{"compound": "α-alumina", "space_group": "R-3c", "system": "N_O–Zr_Al pair, charge 0, atom: N with 3 Al at 1.84 to 1.94 Å and 1 Zr at 1.91 Å, part of the defect", "method": "PBEsol ΔSCF on r2SCAN geometries", "remark": "such values missed their lab check", "N 1s binding energy minus that of nitrogen substituting for oxygen in charge state -1 [eV]": 0.92}
{"compound": "pristine (-111) facet of m-ZrO2", "system": "N atom (bonded to 2 C and Zr, and to Zr of the surface; one of 3 alike) of intact adsorbed ZrCp(NMe2)3, adsorbate coverage of 0.75 per nm²", "method": "HSE06 ΔSCF on r2SCAN+rVV10 geometries", "remark": "not checked against measurements", "core-electron binding-energy shift, N 1s, relative to N bonded to 2 C and Zr in ZrCp(NMe2)3 gas, averaged over 3 such sites [eV]": 0.56}
{"compound": "beta-silicon nitride", "space_group": "P6_3/m", "system": "Hf_Si–O_i pair, charge -2, atom: N with 2 Si at 1.70 Å and 1 Hf at 2.03 Å, 2.0 Å from the defect", "method": "HSE06 ΔSCF on r2SCAN geometries", "remark": "such values missed their lab check", "N 1s BE shift referenced to the same crystallographic site in the pristine host [eV]": -1.92, "N 1s core-level shift with respect to the site-averaged pristine bulk value [eV]": -1.82}
{"compound": "baddeleyite-type hafnium oxide", "system": "Ti_Hf–N_i pair, charge -1, on the O site with 3 Hf at 2.04 to 2.14 Å, atom: N with 1 O at 1.46 Å, 1 Ti at 1.98 Å and 2 Hf at 2.17 to 2.22 Å, part of the defect", "method": "r2SCAN ΔSCF", "remark": "such values missed their lab check", "N 1s binding energy minus that of nitrogen substituting for oxygen in charge state -1 [eV]": 2.30, "initial-state N 1s binding-energy shift with respect to the N_O defect with charge -1 [eV]": 2.18, "core-hole screening contribution to the N 1s binding-energy shift with respect to substitutional N_O with charge -1 [eV]": 0.12}
{"compound": "Si3N4 on polar GaN surfaces", "system": "N atom (bonded to 2 Si at 1.63 to 1.65 Å with an angle of 118°; 2.8 Å from the defect's centre; 3.5 Å into the amorphous Si3N4 from the interface at the Ga face (0001) of GaN) at an N vacancy (charge 0; spin moment 1 μB; 5.1 Å into the amorphous Si3N4 from the interface at the Ga face (0001) of GaN) in a stack", "method": "r2SCAN ΔSCF on HSE06 geometries", "remark": "atoms' shifts narrowly missed their lab check; one small model of the interface; the mean of any spin-split line; includes a wider rearrangement of the stack; atoms move off their sites; a lower structure may be missing", "N 1s core-level shift relative to the same atom in the defect-free structure [eV]": -2.05}
{"compound": "hexagonal gallium nitride", "system": "Al_Ga–In_Ga pair, charge 0, atom: N with 1 Al at 1.87 Å, 2 Ga at 1.93 to 1.94 Å and 1 In at 2.11 Å, 1.9 Å from the defect", "method": "HSE06 ΔSCF on r2SCAN geometries", "remark": "such values missed their lab check", "change in nitrogen 1s binding energy from its perfect-crystal value [eV]": -0.25}
{"compound": "Ge(100)-(2×1), with one OH and one H on each dimer, and every OH on the same side of the row", "system": "N atom (in C6H18N3Sn; bonded to 2 C and Sn; one of 3 alike) of the adsorbed product of the step O-H* + Sn(NMe2)4 → O-Sn(NMe2)3* + HNMe2, coverage 0.78 per nm²", "method": "PBEsol ΔSCF on r2SCAN+rVV10 geometries", "remark": "not checked against measurements; the product may have lower forms", "nitrogen 1s binding energy minus that of nitrogen bonded to 2 carbon atoms and one tin atom in gaseous Sn(NMe2)4 [eV]": -0.35}
{"compound": "bare W(110)", "system": "N atom (in C4H12N2Ti; bonded to 2 C and Ti) of the adsorbed product of the step Ti(NMe2)3* → Ti(NMe2)2* + NMe2* (earlier: Ti(NMe2)4 dissociates at its bond to NMe2), coverage 0.88 per nm²", "method": "PBEsol ΔSCF on r2SCAN+rVV10 geometries", "remark": "not checked against measurements; the product may have lower forms; the hole is probably overscreened in this small cell", "N 1s BE shift vs. N bonded to 2 C and Ti in Ti(NMe2)4(g) (adsorbate-free surface WF added) [eV]": -0.15}